Computed values

r2SCAN+U predicts that Sr3Fe2TeO9 [P-3c1] has a total magnetic moment per atom of 0.00 μ_B/atom.